DFT results

LiAg<sub>7</sub> (Fm-3m, cubic), +1.6% strain along the [110] axis, no transverse cell relaxation by LDA -> average nearest-neighbor distance ⟨d<sub>NN</sub>⟩ 2.814 Å, shortest Ag–neighbor distance in the first coordination shell 2.814 Å, longest Ag–neighbour distance in the first coordination sphere 2.859 Å